Calculated properties

formula  symmetry  system  observed  method  remark  result
W5MoN6  P-6m2  +1.5% biaxial strain in the (0001) plane, other dimensions held  -  PET-OMat-S (machine-learned potential)  -  E_strain 11.07 meV atom⁻¹; average in-plane stress (tensile positive) 11.05 GPa
GeSi2  P3m1  -  -  GW (G0W0@PBE)  -  calculated bandgap 0.99 eV
CoCuAl3  I4mm  -  -  DFT (PBE)  -  density of electronic states g(E) within roughly 0.2 eV on either side of the Fermi level 0.421 states/eV per atom
InB5P2Sb4  P3m1  -  -  MACE-MPA-0 (machine-learned potential)  -  ΔHf 0.27 eV per atom
K4CuAgP2  C2/m  +1% biaxial strain in the (100) plane  -  DFT (PBE)  -  electron effective mass m* 0.40 m_0
Ga4TeSe2S  P3m1  -0.5% axial strain in the [11-20] direction  -  PBE+D3(BJ)  -  atomic volume 25.1 Å^3/atom
Ta3C2Si  P63/mmc  -0.5% biaxial strain in the (0001) plane  -  DFT (r2SCAN)  doubtful  c-axis lattice parameter 17.87 angstrom; relative change in the (0001) interplanar spacing 0.640 %
LiLaMo2O8  I-4  -  -  HSE06@PBE  -  calculated smallest direct gap 5.307 eV
NbSi3C4  P3m1  -  -  PET-MAD-S 1.6 (machine-learned potential)  -  ΔHf -0.15 eV per atom
Ni2Cu5  R-3m  under biaxial strain of +1.2% in the (0001) plane  -  DFT (LDA)  -  density of electronic states g(E) within roughly 0.2 eV on either side of the Fermi level 0.534 states/eV per atom; E_strain 3.512 meV atom⁻¹; average in-plane stress (tensile positive) 4.358 GPa
Cu2CdZnO4  Cm  -  -  DFT (PBE)  -  ΔHf -0.74 eV per atom
B2NP  P-6m2  -  -  rev-vdW-DF2  without LO-TO splitting  top zone-centre optical mode 1340 cm^-1
Be2InN2Cl  P-6m2  -  -  PET-OMAD-S+D3(BJ) (machine-learned potential)  -  ΔHf -0.51 eV per atom
InGa4As5  I-4  -  Ga0.8In0.2As (alloy, F-43m): band gap 1.13 eV (film, 300 K, direct, epitaxial single crystal on (100) GaAs, n = 1e17 to 1e18 cm-3, electroreflectance)  PBEsol0  -  calculated bandgap 1.69 eV
Pb2STe  C2/m  C2/m ordered phase  -  DFT (PBEsol)  -  atomic volume 29.4 Å^3/atom
Ga3NAs2  I-4m2  -  -  DFT (PBEsol)  -  bulk modulus B0 90 GPa
Sb8Se6Te5S  -  sheet  -  DFT (PBE)  doubtful  EA 3.96 eV
zinc-blende SiGe  -  under biaxial strain of +1.5% in the (001) plane  -  DFT (r2SCAN)  -  E_strain 4.590 meV atom⁻¹; average in-plane stress (tensile positive) 2.336 GPa
SmNd  P6_3/mmc  -  -  MACE-MPA-0 (machine-learned potential)  -  bulk modulus B0 33 GPa
Ni4Pt2Si3  Amm2  -0.5% uniaxial strain along [010]  -  DFT (PBE)  -  atomic volume 12.8 Å^3/atom
CaPbPI  Pmm2  -  -  PBE+D3(BJ)  -  softest optical mode frequency at q = 0 (negative if unstable) -33.81 cm^-1
BaSrCd4As4  P-3m1  -  -  DFT (r2SCAN)  -  atomic volume 26.8 Å^3/atom
CdZnTe2  P3m1  at a pressure of 1.5 GPa  -  DFT (PBEsol)  -  atomic volume 30.1 Å^3/atom
WRu  P4/mmm  -  -  DFT (r2SCAN)  -  atomic volume 14.7 Å^3/atom